First-principles data

protolytic elimination of HCl from Nb(CH$_{3}$O)Cl$_{4}$ + CH$_{3}$OH to form Nb(CH$_{3}$O)$_{2}$Cl$_{3}$ in the gas phase / ωB97X-D3(BJ) / Nb-O distance (new bond in the first product) 1.85 Å / Nb-O Mayer bond order (new bond in the first product) 1.08 / Hirshfeld charge on the Nb in the first product 0.82 e / H-Cl distance (new bond in the second product) 1.28 Å / H-Cl Mayer bond order (new bond in the second product) 0.99